First-principles data

| crystal | symmetry | system | theory | remark | result |
|---|---|---|---|---|---|
| RbNaCuP | P2_1/m, monoclinic | - | GGA-PBEsol | - | mean electron mass 0.25 electron masses |
| Ir6Te15Se | R-3 | close pair | r²SCAN | - | density of states within about 0.4 eV of the Fermi level 0.255 states/eV per atom; interaction energy of the pair (negative for attraction) -0.071 eV |
| Al4SeS3Te2 | Cm | - | MS0 | - | energy of formation -0.97 eV per atom |
| Fe3Ge | Pm-3m, cubic | Re substituting for Fe, doped with 4.17% rhenium | GGA-PBEsol | - | lattice constant a 3.606 Å; mean distance from the doped site to its 12 nearest neighbours 2.589 Å; change in volume per atom 1.913 % |
| IrPTe | Pmn21 | - | HSE06 | - | calculated band gap 0.96 eV |
| Nb5Pd4Au | P4/mmm | (110) surface, 5.9 Å film | HSE06 | doubtful: it includes the strain energy of another functional's geometry | surface energy 2.17 J/m² |
| ScZr4Ni5Sn5 | R3m, rhombohedral | neutral Zr vacancy (site 4 of 4), periodic cell with 45 atoms | HSE06 | - | density of states within about 0.4 eV of the Fermi level 0.374 states/eV per atom |
| Mg2Cd2HgS5 | Cm | (010) surface, 6.1 Å film | HSE06 | - | mean distance to the nearest neighbour 2.432 Å; distance between the film's outermost nuclei 4.494 Å; shortest distance between two atoms 2.366 Å |
| GdPdSn | P-62m, hexagonal | - | BEEF-vdW | - | largest spin moment on one atom 6.781 μB |
| V4Co3Pd3 | Pm | - | r²SCAN | - | density of states within about 0.4 eV of the Fermi level 0.944 states/eV per atom; spin polarisation near the Fermi level -3.10 %; largest spin moment on one atom 1.420 μB |
| Al2BP3 | Imm2, orthorhombic | (100) face, 9.0 Å slab | mTASK | - | ionization potential 5.75 eV |
| IrCoPbO6 | P312, trigonal | neutral O self-interstitial, periodic cell with 27 atoms | r²SCAN | - | largest shift of a host atom 0.802 Å |
| V12Al3Sn | Fm-3, cubic | - | optB88-vdW | doubtful: it includes the strain energy of another functional's geometry | energy of mixing from V3Sn and V3Al in the Pm-3n structure -4.264 meV/atom |
| NiWO4 | P2_1/c, monoclinic | (001) face, 7.5 Å slab | PBEsol+U | doubtful: it includes the strain energy of another functional's geometry | surface energy 1.24 J/m² |
| CeH2P2O6 | P-3m1, trigonal | 2D slab, 1 monolayer | rVV10 | - | energy of formation -2.13 eV per atom |
| Hf2STe3 | Pm | - | rVV10 | - | density of states within about 0.4 eV of the Fermi level 0.228 states/eV per atom |
| Sr2CuO2ClBr | I4mm | (100) surface, 5.9 Å film | HSE06 | - | density of states within about 0.2 eV of the Fermi level 0.058 states/eV per atom |
| K3NbSe2Te2 | Fmm2, orthorhombic | (110) face, 8.1 Å slab | HSE06 | - | calculated smallest direct gap 2.312 eV |
| Zr4SiC2P | P-6m2, hexagonal | (11-20) face, 5.0 Å slab | HSE12 | - | density of states within about 0.2 eV of the Fermi level 0.218 states/eV per atom |
| Sr4GaBi | C2/c, monoclinic | In substituting for Bi, 1 out of 4 | r2SCAN+SOC | - | density of states within about 0.4 eV of the Fermi level 0.673 states/eV per atom |
| Pt2CuAl | P4/mmm, tetragonal | In substituting for Cu, 1 out of 8 | HSEsol | - | density of states within about 0.4 eV of the Fermi level 0.174 states/eV per atom |
| In3Al2P2As3 | Imm2, orthorhombic | (100) face, 8.2 Å slab | LDA | - | ionization potential 5.24 eV |
| Cs3MnI5 | I4/mcm, tetragonal | Na substituting for Cs (10-fold site), 1 out of 12 | r²SCAN | - | net spin moment of the cell 20 μB; largest spin moment on one atom 4.525 μB |
| UOTe | P4/nmm, tetragonal | Cl substituting for O, 1 out of 8 | PBEsol+SOC | - | net spin moment of the cell 13.41 μB; largest spin moment on one atom 1.780 μB; largest orbital moment on one atom, in size 1.953 μB |